DFT results

r²SCAN+rVV10 gives the reaction WF6 → WF5* + F* (dissociative adsorption) on clean RuO₂(110) (lateral cell area of 1.18 nm²) (remark: r2SCAN+rVV10's magnetism here may be an artefact) a W-F distance at the transition state (a bond that the reaction breaks) of 2.55 Å and a lower bound on the transition state's imaginary frequency of 52 cm-1.